Calculated properties

According to DFT-PBEsol, the (11-20) surface of PtIr [R-3m] (9.6 Å film) has a density of states N(E) averaged over approximately EF ± 0.2 eV of 1.572 states/eV per atom.
According to DFT-PBE, BiSb₃Se₂Te₄ [Cm, monoclinic] has a minimum nearest-neighbour distance of 2.715 Å.
At the HSE06@PBE level, a sheet of In₆TeSe₃S₂ (remark: doubtful) shows an ionization energy of 6.56 eV.
At the DFT-PBEsol level, Al₂InP₂As [P3m1, trigonal] shows a length of lattice vector a of 4.015 Å and a lattice constant c of 9.829 Å.